Simulation summary

Within r²SCANh, Ba4Zr3TiO12 (I4mm) is found to have a calculated band gap with spin-orbit coupling of 3.96 eV, a density of 6.20 g/cm³ and an energy above competing phases of 10 meV/atom.
SrZn(CN2)2 (Ccce) was studied in r²SCANh, where its calculated band gap with spin-orbit coupling equals 4.80 eV and its energy above competing phases equals 43 meV/atom.
Within r²SCANh, Sm8Si4O14Te5Se (I4_1/amd) (remark: 4f levels left out) is found to have a calculated band gap with spin-orbit coupling of 2.63 eV.
Within HSE06, Sr2RuPbC24H24Cl8 (P-1) is found to have a calculated band gap with spin-orbit coupling of 1.51 eV.
PbGa4Ge3Sb4O24 (Pmm2) (temperature: 300, bands: hse06, carriers: electrons, doping: 19) was studied in derived from HSE06 and from r²SCAN's bands fitted to HSE06's (with spin-orbit coupling), where its calculated band gap with spin-orbit coupling equals 2.78 eV.
TlIn7S8 (R3m) was studied in HSE06, where its calculated band gap with spin-orbit coupling equals 1.44 eV.
Within HSE06, Li2Tl12TiNb6O24 (C2/m) is found to have a calculated band gap with spin-orbit coupling of 3.13 eV, a density of 6.06 g/cm³ and an energy above competing phases of 42 meV/atom.
Within HSE06, ordered Mg0.125Zn0.875Se (F-43m) is found to have a calculated band gap with spin-orbit coupling of 2.35 eV.
Within HSE06, LiMg11HgAu5Al6O24 (P-1) is found to have a calculated band gap with spin-orbit coupling of 1.97 eV.
Li8TaNb7O24 (R3) was studied in HSE06, where its calculated band gap with spin-orbit coupling equals 5.10 eV, its density equals 5.01 g/cm³ and its energy above competing phases equals 1 meV/atom.
Mg14CdZnO16 (P4/mmm) was studied in HSE06, where its calculated band gap with spin-orbit coupling equals 4.55 eV.
ordered Sn0.25Ge0.75O2 (Cmmm) (temperature: 300, carriers: electrons, doping: 19) was studied in r²SCAN's bands with HSE06's correction to the gap (with spin-orbit coupling), where its calculated band gap with spin-orbit coupling equals 3.27 eV.
Ga6Sn2GeSe9 (P31m) was studied in HSE06, where its calculated band gap with spin-orbit coupling equals 1.41 eV.
Within r²SCAN's bands with HSE06's correction to the gap (with spin-orbit coupling), ordered In0.5Al0.5Sb (I-42d) (temperature: 300, carriers: electrons, doping: 19) is found to have a calculated band gap with spin-orbit coupling of 1.13 eV.
Zn2Ga3RhO8 (R-3m) (temperature: 300, bands: hse06, carriers: electrons, doping: 19) was studied in derived from HSE06 and from r²SCAN's bands fitted to HSE06's (with spin-orbit coupling), where its calculated band gap with spin-orbit coupling equals 3.45 eV.
Within HSE06, Ba3CdTi4O12 (Im-3m) is found to have a calculated band gap with spin-orbit coupling of 3.30 eV, a density of 6.16 g/cm³ and an energy above competing phases of 68 meV/atom.